PBE run on tetragonal MoSi₂(110), 4.6 Å slab finished: mean distance to the nearest neighbour = 2.523 Å, distance between the film's outermost nuclei = 2.224 Å, shortest distance between two atoms = 2.523 Å